Computed values

Formula, Symmetry, Case, Theory, Remark, Formation enthalpy [eV]
intermetallic Sc₂Ni₃Sn₂, R3m, "v_Ni⁰ defect (8-fold site), 28-atom host supercell, chemical potentials taken from the elemental phases", r2SCAN, doubtful: a label or description may not fit the structure that was computed, 0.94
In₃Al₃P₄Sb₂, P1, "Sbᵢ⁰ defect, 48-atom host supercell, chemical potentials taken from the elemental phases", LDA, doubtful: it includes the strain energy of another functional's geometry, 2.25
intermetallic FeNi₇, P4/mmm, "Fe_Ni⁰ defect (site 3 of 3), Ni-rich limit, 32-atom supercell", r2SCAN, -, -0.12
YScFe2CGe2, Cm, "neutral Y interstitial, 28-atom cell, from the pure elements", HSE06, doubtful: it includes the strain energy of another functional's geometry, 4.22
LaIr2Zn2B, P4/mmm, "neutral Zn-on-B antisite, 24-atom cell, from the pure elements", r2SCAN, -, 2.21
Mg₃GeSi₄N₈, C2, "v_Si⁰ defect (site 2 of 3), 32-atom host supercell, chemical potentials taken from the elemental phases", MACE-MPA-0 (machine-learned potential), -, 5.23
hafnium tin oxide (HfSnO₄), P4̄2₁m, "Hᵢ⁰ defect, 24-atom host supercell, chemical potentials taken from the elemental phases", PBEsol, -, 1.17
strontium palladium telluride (SrPdTe), P6₃/mmc, "v_Pd⁰ defect, 24-atom host supercell, chemical potentials taken from the elemental phases", OFR2, doubtful: it includes the strain energy of another functional's geometry, 0.07
iridium indium oxide (IrInO₄), P2/c, "v_In⁰ defect, 24-atom host supercell, chemical potentials taken from the elemental phases", vdW-DF2, doubtful: it includes the strain energy of another functional's geometry, 4.38
zirconium iron silicide (Zr₆FeSi₂), P31m, "Fe_Si⁰ defect, 27-atom host supercell, chemical potentials taken from the elemental phases", HSE06, doubtful: it includes the strain energy of another functional's geometry, 3.47
intermetallic Ba₃Sr₃Ca₈, P1̄, "Ba_Ca⁰ defect (next to 4 Ba, 6 Ca and 2 Sr), 28-atom host supercell, chemical potentials taken from the elemental phases", r2SCAN, -, 0.10
Sn7Ge5Si4, P1, "neutral Sn-on-Ge antisite (next to 1 Ge and 3 Sn), 32-atom cell, from the pure elements", PET-MAD-S 1.6+D3(BJ) (machine-learned potential), -, 0.16